## delafossite CoPdO2 (space group R-3m)
r²SCAN results
resistivity rise at 300 K: 0.38 % per K
resistivity at 77 K: 0.74 μΩ cm
resistivity of 8nm wire along best of three axes at 300 K: 8.5 μΩ cm
current weighted mean free path at 300 K: 46 nm
Drude lifetime at 300 K: 66 fs
electronic thermal conductivity by Wiedemann Franz at 300 K: 140 W/(m K)

## HoAuIn intermetallic (space group P-62m)
r²SCAN results
resistivity rise at 300 K: 0.34 % per K
resistivity at 77 K: 8.8 μΩ cm
resistivity of 8nm wire along best of three axes at 300 K: 21 μΩ cm
current weighted mean free path at 300 K: 7.4 nm
Drude lifetime at 300 K: 10 fs
electronic thermal conductivity by Wiedemann Franz at 300 K: 19 W/(m K)

## LaMg2Ni (space group Cmcm)
r²SCAN results
resistivity rise at 300 K: 0.35 % per K
resistivity at 77 K: 11 μΩ cm
resistivity of 8nm wire along best of three axes at 300 K: 48 μΩ cm
current weighted mean free path at 300 K: 4.0 nm
Drude lifetime at 300 K: 8.7 fs
electronic thermal conductivity by Wiedemann Franz at 300 K: 13 W/(m K)

## ThCoGa intermetallic (space group P-62m)
PBEsol+SOC results
resistivity rise at 300 K: 0.35 % per K
resistivity at 77 K: 9.4 μΩ cm
resistivity of 8nm wire along best of three axes at 300 K: 43 μΩ cm
current weighted mean free path at 300 K: 3.6 nm
Drude lifetime at 300 K: 11 fs
electronic thermal conductivity by Wiedemann Franz at 300 K: 14 W/(m K)

## SrZnSi (space group P63/mmc)
r²SCAN results
resistivity rise at 300 K: 0.37 % per K
resistivity at 77 K: 10 μΩ cm
resistivity of 8nm wire along best of three axes at 300 K: 110 μΩ cm
current weighted mean free path at 300 K: 11 nm
Drude lifetime at 300 K: 22 fs
electronic thermal conductivity by Wiedemann Franz at 300 K: 9.9 W/(m K)

## samarium indium germanide Sm2InGe2 (space group P4/mbm)
r²SCAN results
resistivity rise at 300 K: 0.35 % per K
resistivity at 77 K: 9.9 μΩ cm
resistivity of 8nm wire along best of three axes at 300 K: 50 μΩ cm
current weighted mean free path at 300 K: 4.5 nm
Drude lifetime at 300 K: 7.8 fs
electronic thermal conductivity by Wiedemann Franz at 300 K: 14 W/(m K)

## Y5SbP4 (space group R-3m)
PBEsol+SOC results
resistivity rise at 300 K: 0.38 % per K
resistivity at 77 K: 4.5 μΩ cm
resistivity of 8nm wire along best of three axes at 300 K: 55 μΩ cm
current weighted mean free path at 300 K: 15 nm
Drude lifetime at 300 K: 24 fs
electronic thermal conductivity by Wiedemann Franz at 300 K: 22 W/(m K)

## TaMo3 intermetallic (space group Immm)
PBEsol+SOC results
resistivity rise at 300 K: 0.38 % per K
resistivity at 77 K: 0.53 μΩ cm
resistivity of 8nm wire along best of three axes at 300 K: 13 μΩ cm
current weighted mean free path at 300 K: 19 nm
Drude lifetime at 300 K: 20 fs
electronic thermal conductivity by Wiedemann Franz at 300 K: 150 W/(m K)

## Sc5As4S (space group Immm)
r²SCAN results
resistivity rise at 300 K: 0.39 % per K
resistivity at 77 K: 1.7 μΩ cm
resistivity of 8nm wire along best of three axes at 300 K: 36 μΩ cm
current weighted mean free path at 300 K: 15 nm
Drude lifetime at 300 K: 22 fs
electronic thermal conductivity by Wiedemann Franz at 300 K: 41 W/(m K)

## zirconium oxide Zr6O (space group P-31m)
r²SCAN results
resistivity rise at 300 K: 0.36 % per K
resistivity at 77 K: 8.8 μΩ cm
resistivity of 8nm wire along best of three axes at 300 K: 41 μΩ cm
current weighted mean free path at 300 K: 4.3 nm
Drude lifetime at 300 K: 11 fs
electronic thermal conductivity by Wiedemann Franz at 300 K: 14 W/(m K)

## Ni3Sn4 intermetallic (space group C2/m)
r²SCAN results
resistivity rise at 300 K: 0.36 % per K
resistivity at 77 K: 2.3 μΩ cm
resistivity of 8nm wire along best of three axes at 300 K: 21 μΩ cm
current weighted mean free path at 300 K: 12 nm
Drude lifetime at 300 K: 15 fs
electronic thermal conductivity by Wiedemann Franz at 300 K: 56 W/(m K)

## praseodymium monosilicide (space group Pnma)
r²SCAN results
resistivity rise at 300 K: 0.37 % per K
resistivity at 77 K: 7.2 μΩ cm
resistivity of 8nm wire along best of three axes at 300 K: 37 μΩ cm
current weighted mean free path at 300 K: 4.5 nm
Drude lifetime at 300 K: 10 fs
electronic thermal conductivity by Wiedemann Franz at 300 K: 15 W/(m K)

## aluminum silicide Al5Si (space group Cmmm)
r²SCAN results
resistivity rise at 300 K: 0.38 % per K
resistivity at 77 K: 0.56 μΩ cm
resistivity of 8nm wire along best of three axes at 300 K: 13 μΩ cm
current weighted mean free path at 300 K: 13 nm
Drude lifetime at 300 K: 8.2 fs
electronic thermal conductivity by Wiedemann Franz at 300 K: 150 W/(m K)

## Sc3Cu4Ge2Si2 (space group Immm)
r²SCAN results
resistivity rise at 300 K: 0.38 % per K
resistivity at 77 K: 2.0 μΩ cm
resistivity of 8nm wire along best of three axes at 300 K: 35 μΩ cm
current weighted mean free path at 300 K: 20 nm
Drude lifetime at 300 K: 31 fs
electronic thermal conductivity by Wiedemann Franz at 300 K: 46 W/(m K)

## La5Ru2 intermetallic (space group C2/c)
r²SCAN results
resistivity rise at 300 K: 0.34 % per K
resistivity at 77 K: 63 μΩ cm
resistivity of 8nm wire along best of three axes at 300 K: 240 μΩ cm
current weighted mean free path at 300 K: 1.1 nm
Drude lifetime at 300 K: 4.5 fs
electronic thermal conductivity by Wiedemann Franz at 300 K: 2.6 W/(m K)

## NiAs-type scandium monotelluride
PBEsol+SOC results
resistivity rise at 300 K: 0.36 % per K
resistivity at 77 K: 8.0 μΩ cm
resistivity of 8nm wire along best of three axes at 300 K: 47 μΩ cm
current weighted mean free path at 300 K: 4.1 nm
Drude lifetime at 300 K: 10 fs
electronic thermal conductivity by Wiedemann Franz at 300 K: 16 W/(m K)